GeSiN2O (space group P2_1) by DFT-PBE -> atomic volume 13 A^3/atom
Nb2C (space group P-3m1), +1% isotropic strain within the (0001) plane by DFT-r2SCAN -> lowest zone-center optical phonon frequency (negative if imaginary) 151.5 cm⁻¹
Fe6Al2C (space group P4/mmm) by MACE-MPA-0 (machine-learned potential) -> E_f -0.2 eV per atom
TaNbMoP3 (space group P3m1), -1% isotropic strain within the (0001) plane by DFT-PBEsol -> density of states N(E) averaged over approximately EF ± 0.2 eV 0.385 states/eV per atom, E_strain 3.207 meV/atom, avg. in-plane stress (+ = tension) -3.171 GPa
Sc3YAl2N6 (space group Cm) by MACE-MPA-0 (machine-learned potential) -> atomic volume 13 A^3/atom
Y2CuGa8 (space group P4/mmm) by PET-OMat-S (machine-learned potential) -> atomic volume 19 A^3/atom
Zr2TaNb2N5 (space group Imm2), +2% strain applied along the [100] axis by DFT-r2SCAN -> maximum first-shell bond length around nitrogen 2.309 angstrom, mean ε_trans -0.661 %
CaCdC2O6 (space group R-3) by DFT-PBE -> theoretical lowest direct bandgap 4.078 eV